Crystal  Space group  System  Method  Remark  Result
Ta2Ti2C3  C2/m  (001) face, 15.5 Å film  DFT (r2SCAN)  -  mean density of states in a window of roughly ±0.2 eV centred on E_F 0.453 states/eV per atom
Ni2Co  P-3m1  (0001) face, 6.0 Å film  WC  -  mean density of states in a window of roughly ±0.2 eV centred on E_F 1.373 states/eV per atom; spin polarization around the Fermi energy -78.12 %; highest spin magnetic moment among all atomic sites 1.722 Bohr magnetons
PtZrSi2  Cmcm  (001) face, 9.8 Å film  r2SCAN+SOC  -  mean density of states in a window of roughly ±0.2 eV centred on E_F 0.408 states/eV per atom
Cu5Ge  C2/m  (100) face, 11.4 Å film  hybrid DFT (HSE06)  -  mean density of states in a window of roughly ±0.2 eV centred on E_F 0.222 states/eV per atom
MoHfAs  P-62m  (10-10) face, 12.2 Å film  WC  -  mean density of states in a window of roughly ±0.2 eV centred on E_F 0.597 states/eV per atom
InCu4Au4  I4/m  -  HISS  -  mean density of states in a window of roughly ±0.2 eV centred on E_F 0.183 states/eV per atom
RuCaP  P4/nmm  -  DFT (PBEsol)  -  mean density of states in a window of roughly ±0.2 eV centred on E_F 0.667 states/eV per atom; arithmetic mean of the Voigt and Reuss shear moduli 47.66 GPa; Young's modulus (Voigt–Reuss–Hill average) 112.5 GPa; elastic tensor component C11 209.3 GPa; elastic tensor component C12 74.57 GPa; elastic tensor component C13 42.10 GPa
MgCo3Al2  P4/mmm  -  DFT (PBEsol)  -  mean density of states in a window of roughly ±0.2 eV centred on E_F 0.465 states/eV per atom; arithmetic mean of the Voigt and Reuss shear moduli 106.2 GPa; Young's modulus (Voigt–Reuss–Hill average) 258.9 GPa; elastic tensor component C11 272.2 GPa; elastic tensor component C12 101.1 GPa; elastic tensor component C13 97.59 GPa
Ga2AuBa  Cmcm  -  DFT (PBEsol)  -  mean density of states in a window of roughly ±0.2 eV centred on E_F 0.443 states/eV per atom; arithmetic mean of the Voigt and Reuss shear moduli 22.00 GPa; Young's modulus (Voigt–Reuss–Hill average) 57.81 GPa; ν_VRH 0.314; polycrystalline P-wave velocity 3.140 km/s; aggregate shear-wave velocity V_S 1.634 km/s
Sn6CuAu2Ni3  P-31m  (10-10) face, 18.3 Å film  DFT (PBEsol)  -  mean density of states in a window of roughly ±0.2 eV centred on E_F 0.529 states/eV per atom
Zn3Au2Nb  P4/mmm  (110) face, 8.1 Å film  r2SCAN+SOC  -  mean density of states in a window of roughly ±0.2 eV centred on E_F 0.373 states/eV per atom
ZnRu4Hf5  P4/mmm  (101) face, 12.6 Å film  r2SCAN+SOC  doubtful  mean density of states in a window of roughly ±0.2 eV centred on E_F 0.477 states/eV per atom
CoCuS2  -  (11-20)-oriented film, about 12 Å thick (on the ordered crystal's own axes), with Cd for the outermost Co  DFT (PBEsol)  -  mean density of states in a window of roughly ±0.2 eV centred on E_F 0.518 states/eV per atom
PdPtZrSc  F-43m  (110) face, 9.3 Å film  WC  -  mean density of states in a window of roughly ±0.2 eV centred on E_F 0.943 states/eV per atom
ZrMo2Se4Te2  Cm  sheet, 2 layers  DFT (LDA)  -  mean density of states in a window of roughly ±0.2 eV centred on E_F 0.482 states/eV per atom
AlAg3  P-6m2  (11-20) face, 8.7 Å film  AM05  -  mean density of states in a window of roughly ±0.2 eV centred on E_F 0.332 states/eV per atom
Ni2AuZn  Pmmn  (100) surface, 10.6 Å film  DFT (r2SCAN)  -  mean density of states in a window of roughly ±0.2 eV centred on E_F 0.983 states/eV per atom
Al2Co3Mo  P4/mmm  (110) face, 9.7 Å film  DFT (PBEsol)  -  mean density of states in a window of roughly ±0.2 eV centred on E_F 0.765 states/eV per atom
Ga4V2Ca  I4/mmm  (101) face, 4.0 Å film  HISS  -  mean density of states in a window of roughly ±0.2 eV centred on E_F 0.603 states/eV per atom
Al3NiCo2  P4/mmm  (101) face, 10.7 Å film  hybrid DFT (HSE06)  -  mean density of states in a window of roughly ±0.2 eV centred on E_F 0.342 states/eV per atom
NbPt2  Immm  (110) surface, 4.6 Å film  r2SCAN+SOC  -  mean density of states in a window of roughly ±0.2 eV centred on E_F 0.577 states/eV per atom
Sn2Rh2Sr  I4/mmm  (101) face, 4.1 Å film  MS-PBEl  doubtful  mean density of states in a window of roughly ±0.2 eV centred on E_F 0.747 states/eV per atom
Pd5Co  Cmmm  (100) face, 7.6 Å film  DFT (PBEsol)  -  mean density of states in a window of roughly ±0.2 eV centred on E_F 1.556 states/eV per atom; highest spin magnetic moment among all atomic sites 2.232 Bohr magnetons
ZnPd2Mg  P4/mmm  (110) face, 6.2 Å film  DFT (LDA)  doubtful  mean density of states in a window of roughly ±0.2 eV centred on E_F 0.375 states/eV per atom